First-principles data

* m-ZrO2, La-for-Zr substitution adjacent to a Ca-for-Zr substitution: DFT-HSE06 (remark: the host may rearrange around Ca_Zr–La_Zr(0); the host may rearrange around Ca_Zr(0)) E_b for neutral pair from neutral constituents (energy released on pairing) 0.75 eV